{"formula": "H10O8S", "sg": "P-421c", "xc": "r2SCAN+rVV10", "average electron effective mass [m0]": 0.54}
{"formula": "La5Y3O12", "sg": "I212121", "xc": "DFT-r2SCAN", "average electron effective mass [m0]": 0.69}
{"formula": "O8ScSe2V", "sg": "P21/c", "xc": "DFT-r2SCAN", "average electron effective mass [m0]": 32.00}
{"formula": "C14H12ClNO2", "sg": "P-1", "xc": "r2SCAN+rVV10", "average electron effective mass [m0]": 13.00}